Calculations on Cd$_4$S$_5$Zn [No. 119] (-2.4% biaxial strain in the (001) plane) with PET-MAD-S 1.6 (machine-learned potential) yield an atomic volume of 23.7 A^3/atom.
With WC, we obtain for Ag$_2$BiIn$_3$ [No. 42] a DOS within ~0.2 eV of E$_F$ of 0.430 states/eV per atom.
Calculations on Au$_2$Ta [No. 191] with DFT-r2SCAN yield a DOS within ~0.2 eV of E$_F$ of 0.292 states/eV per atom, an average v$_F$ of 6.765 10⁵ m/s, a polycrystalline shear modulus in the Voigt-Reuss-Hill approximation of 64.18 GPa, a Hill-averaged Young's modulus of 174.5 GPa, a C$_{11}$ of 328.9 GPa and a C$_{12}$ of 178.7 GPa.
Calculations on AgInP2SeS5 [P1] with r2SCAN+D3(BJ) yield an atomic volume of 22.0 A^3/atom.